Simulation summary

formula  symmetry  system  method  remark  result
ordered InTe0.5Se0.5  P2/m, monoclinic  -  r2SCAN+D3(BJ)  -  harmonic average of the effective mass of holes over crystal directions 0.192 m₀; Hill shear modulus 12.72 GPa; Young's modulus E in the Hill approximation 32.31 GPa; energy relative to the composition-weighted average of InTe and InSe in their R-3m forms 9.59 meV atom⁻¹; Hill-averaged Poisson ratio 0.270
Mg2GeO4  R-3, rhombohedral  -  DFT-r2SCAN  doubtful  harmonic average of the effective mass of holes over crystal directions 4.025 m₀
Cs2CeI5Br  Cm  -  DFT-r2SCAN  doubtful  harmonic average of the effective mass of holes over crystal directions 1.176 m₀
ordered Na0.75Li0.25CaTlSn  P-43m, cubic  -  DFT-HSE06  -  harmonic average of the effective mass of holes over crystal directions 0.100 m₀
IrSbP  P21/c  -  DFT-r2SCAN  -  harmonic average of the effective mass of holes over crystal directions 0.321 m₀
Al3AsSb2  I-4m2, tetragonal  -  DFT-PBEsol  -  harmonic average of the effective mass of holes over crystal directions 0.186 m₀; Hill shear modulus 31.58 GPa; Young's modulus E in the Hill approximation 80.35 GPa; elastic stiffness constant C11 107.4 GPa; elastic stiffness constant C12 25.42 GPa
ZnTaVO6  Cm, monoclinic  -  EV93  doubtful  harmonic average of the effective mass of holes over crystal directions 1.679 m₀
TeSe2  C2/m  sheet, 1 layer  rVV10  -  harmonic average of the effective mass of holes over crystal directions 0.574 m₀